bare Ru(0001) versus amorphous HfO2 with 6.7 OH per nm², initial uptake of tetrakis(dimethylamido)hafnium after the inhibitor butanal (100 Pa; a layer with a one-molecule gap in each cell wherever it stays), precursor at 10 Pa / transition-state theory on optB88-vdW//r2SCAN+rVV10 (no better than guessing on published processes) (remark: r2SCAN+rVV10 missed its lab check on sticking probabilities; first steps on ideal surfaces, not a film's selectivity; one patch of a glass that a learned potential made; the limits are for a further step that takes 1 s or no time; this approach missed its lab check on selectivity; uptake on HfO2 is rough; uptake on Ru(0001) may be too high) / lower bound on the uptake rate on Ru(0001) relative to that on HfO2 at 150 °C, as log10 -1.5 / lower bound on the uptake rate on Ru(0001) relative to that on HfO2 at 250 °C, as log10 -5.7 / lower bound on the uptake rate on Ru(0001) relative to that on HfO2 at 350 °C, as log10 -6.5 / upper limit of log10 of the uptake rate on Ru(0001) over that on HfO2 at 150 °C 0.0 / upper limit of log10 of the uptake rate on Ru(0001) over that on HfO2 at 250 °C 0.0 / upper limit of log10 of the uptake rate on Ru(0001) over that on HfO2 at 350 °C -0.8
wurtzite Ga0.75Sc0.25N with In on 4.17% of the cation sites, stress-free, one quasi-random Ga34Sc12In2N48 cell / PBEsol (remark: not checked against measurements) / a-axis length 3.282 Å / lattice constant c 5.221 Å
gaseous MoCl5(NH2), name: amidopentachloromolybdenum / ωB97M-V//ωB97X-D3(BJ) (remark: not checked against measurements) / vertical ionization energy 10.53 eV / adiabatic IP (cation undergoes rearrangement) 8.46 eV
W replacing Ga, with added F, close to the interface of the a-SiO2/a-InGaZnO4 heterostructure, model no. 2, 4.0 Å into the amorphous InGaZnO4 from interface 1 / r²SCAN (remark: one site in one model; includes a wider rearrangement of the stack; an unsure charge correction; not checked against measurements) / detachment energy of fluorine as a free atom when the Fermi level lies at the valence band edge of amorphous InGaZnO4 2.95 eV / energy required to remove the F atom to a free atom, with the Fermi level at midgap of amorphous InGaZnO4 3.71 eV / Eb(F) at EF = EC of a-InGaZnO4 (vs. free F atom, Eb > 0 means bound) 4.46 eV
two-atom system of uncharged Li and Pb in free space, lowest electronic state found, relative to the separate atoms / scalar-relativistic Hartree-Fock (remark: not checked against measurements) / interaction potential at an internuclear distance of 0.4 Å 799.3 eV / interaction potential at an internuclear distance of 0.45 Å 580.0 eV / interaction potential at an internuclear distance of 0.5 Å 431.8 eV / interaction potential at an internuclear distance of 0.6 Å 255.8 eV
rock-salt TaC (Fm-3m) / r2SCAN+rVV10//rev-vdW-DF2 (remark: not checked against measurements) / ΔfH at T = 298 K within the harmonic approximation -0.743 eV per atom
(Ca, Ti) co-doped layered hexagonal GaN with 12.5% Ca and 12.5% Ti on the cation sites, layers held flat, stress-free, one quasi-random Ga36Ca6Ti6N48 cell / PBEsol (remark: not checked against measurements) / a-axis length 3.418 Å / lattice constant c 4.623 Å
H2O on the Si-terminated (111) surface of C54-phase TiSi2 / detailed balance with unit sticking on optB88-vdW//rev-vdW-DF2 (remark: the same calculation in rev-vdW-DF2 missed its lab check on binding energies) / log10 of the rate constant for desorption in s⁻¹ at 200 °C 12.4 / log10 of the rate constant for desorption in s⁻¹ at 300 °C 12.8 / log10 of the rate constant for desorption in s⁻¹ at 400 °C 13.0
bare NiO(100), reaction Ni(Me2amd)* + H(Me2amd)(g) → Ni(Me2amd)2* + H* (on O) (Me2amd = N,N'-dimethylacetamidinate) at a top Ni atom (originally bonded to 5 O), 1.38 nm² cell / RPBE//r2SCAN+rVV10 (remark: not checked against measurements; crowded by its periodic images) / reaction energy of ligand uptake 0.36 eV
O GB diffusion in fcc Rh (along the Σ7 (321)[-111] symmetric tilt GB) / r²SCAN (remark: this method missed its lab check) / activation energy for diffusion along [-111] (including any defect formation energy) 0.53 eV / activation energy for diffusion along [1-45] (including any defect formation energy) 0.89 eV / activation energy difference relative to bulk diffusion, along the easiest direction -1.00 eV / difference between grain-boundary and bulk activation energies plus segregation energy (lowest-barrier direction) -1.99 eV
initially bare monoclinic ZrO2(-111), after adsorbing 1.5 HBr per nm², removal of one surface atom as H2O(g), 1.33 nm² cell / RPBE//r2SCAN+rVV10 (remark: not checked against measurements; an upper bound) / energy of removal at the most favourable site found, using surface ligands where any are needed 1.74 eV
ZrNi2Al5 (I4/mmm) / r²SCAN / unit cell dimension a 3.997 Å / lattice parameter c 14.487 Å [experimental value: a = 4.01 Å (tetragonal)]
gas-phase electron-impact dissociative ionization RhOCl2 + e⁻ → Cl⁺ + RhOCl + 2e⁻ / r2SCAN-D4//ωB97X-D3(BJ) (remark: not checked against measurements) / thermochemical threshold at 0 K 16.24 eV
H-occupied O vacancy in amorphous In-Ga oxide with In:Ga = 1:2, mean over 3 sites with 1 In + 3 Ga around the site, Fermi level at the conduction band minimum, against ½O2 and ½H2 / HSE06 (remark: a learned potential made the glass; not checked against measurements; some of its traps are shallow in r2SCAN, and may ionise in a larger cell) / energy of formation for charge state -1 5.24 eV
the bcc Ta(110) / hcp Ru(0001) junction, the lowest in energy of 3 small samples, listed from the bottom up, matched at 9:11 surface cells, strained by up to 0.1%, each crystal's close-packed rows turned from the last one's by 5°, with about 50% of the atoms exchanged at random between the two interfacial planes / r²SCAN (remark: this method missed its lab check; the mixing is imposed, and needn't be stable) / work of adhesion (WoA) at the bottom Ta/top Ru interface, incl. demixing energy 5.89 J m⁻²
alpha-quartz SiO2 (P3221), As(Si)-O(i) pair, charge 0, spin 1/2, about C1 symmetry, nucleus: Si with 4 O at 1.61 to 1.62 Å, 2.98 Å from the atom with the most spin / r2SCAN on HSE06 geometries / N↑ − N↓ in the atom's Voronoi cell -0.003 electrons